DFT results

In substituting for As near the interface between HfO2 and In-terminated InAs(001) (5.0 Å into the InAs from interface 2, the lower cation-terminated (001) face of InAs against HfO2, at a site bonded to 4 In) was studied in HSE (remark: one site in one model; one charge is only metastable; includes a wider rearrangement of the stack; this method missed its lab check), where its transition level above valence band of InAs (+3/+2) equals -0.18 eV, its transition level below conduction band of InAs (+3/+2) equals 0.43 eV, its transition level above valence band of amorphous HfO2 (+3/+2) equals 1.92 eV and its transition level below conduction band of amorphous HfO2 (+3/+2) equals 3.63 eV.